Simulation summary

hexagonal Ca5CdPb3 (P-62m), without spin polarization; r²SCAN; D_calc: 5.70 g/cm³; cohesive energy per atom: 2.83 eV per atom; D(E_F): 0.67 per eV per atom
double perovskite Ba2O6SbY; r²SCAN; D_calc: 6.44 g/cm³; E_hull (compound itself excluded from the hull): -110 meV per atom; cohesive energy per atom: 5.73 eV per atom